Calculated properties

| compound | space group | system | theory | result | measured |
|---|---|---|---|---|---|
| lithium manganese phosphide (LiMnP) | Pnma, #62 | - | r²SCAN | calculated density 3.17 g/cc; energy above the convex hull of competing phases 38 meV atom⁻¹; atomisation energy per atom 3.46 eV atom⁻¹ | LiMnP (LiMnP type, P4/nmm): density = 3.05 g/cm³ (measured density) |
| transjordanite (Ni₂P) | - | - | r2SCAN+rVV10 | magnetic moment per atom 0.00 μB per atom | - |
| Ac1 S3 Sb1 | P2₁/c, #14 | - | r2SCAN+rVV10 | average volume per atom 25.0 Å^3/atom | - |
| Mn-Al compound MnAl₂ | I4/mmm, #139 | double counting: fixed, bands: pbesol, kelvin: 600 | PBEsol+DMFT at 600 K with a fixed double counting, paramagnetic | energy gap from paramagnetic DMFT 0.0 eV; effective mass enhancement from dynamical mean-field theory 2.87; γ per formula unit (DMFT) 38.0 mJ/(mol K²); maximum persistent local magnetic moment along one axis in the paramagnetic state (DMFT) 1.48 μB; maximum instantaneous local moment along a single axis (DMFT) 2.36 μB | - |